Calculated properties

[EV93] C2HgN2 (No. 122), +4.5% shear strain between [110] and [001]: mean electron effective mass = 1.52 electron masses
[HSE06 hybrid DFT] ordered Ba0.5Ca0.5Sc2O4 (No. 216): theoretical smallest direct gap = 5.620 eV
[PBEsol+DMFT] Fe4CoNi2 (Fmm2), +1% biaxial strain in the (001) plane: largest lasting moment of a d shell in the paramagnet = 2.143 μB, largest instantaneous moment of a d shell = 2.526 μB
[HSE06 hybrid DFT] In2Ga2B4AsP7 (P1), P1 order with 32% unlike pairs: volume = 17 Å³ per atom
[r2SCAN meta-GGA] Mn3GeTe4 (No. 121) (remark: not the ground state): density = 4.655 g/cm³, mean distance to the nearest neighbour = 2.768 Å, lattice constant a = 6.439 Å, lattice constant c = 12.87 Å, mean distance from the Mn site to its 4 nearest neighbours = 2.754 Å
[DFT (PBEsol)] Ta7Mo (P4/mmm), +2% biaxial strain in the (001) plane: volume = 18 Å³ per atom
[SevenNet-l3i5 (machine-learned potential)] CeGaO3 (R-3c): formation energy = -2.6 eV per atom
[r2SCAN meta-GGA] Ni5TlP (nickel thallium phosphide) (No. 123): elastic constant C33 = 277.3 GPa, elastic constant C44 = 69.20 GPa, Poisson's ratio (Hill average) = 0.322, longitudinal speed of sound in a polycrystal = 5.275 km/s, transverse speed of sound in a polycrystal = 2.703 km/s, elastic Debye temperature = 389.1 K
[DFT-LDA] intermetallic Ir3CuZn4 (No. 65): density of states within about 0.4 eV of the Fermi level = 0.438 states/eV per atom
[DFT (PBEsol)] potassium fluoride (No. 225) (remark: doubtful): hole mass (harmonic mean over directions) = 2.679 m_e
[r²SCAN+D4] Sb4TeSe3Br4 (No. 156): volume = 31 Å³ per atom
[HSE06 hybrid DFT] ordered PtSe0.5S0.5 (No. 123): density of states within about 0.2 eV of the Fermi level = 0.356 states/eV per atom, mean Fermi velocity = 14.66 10⁵ m/s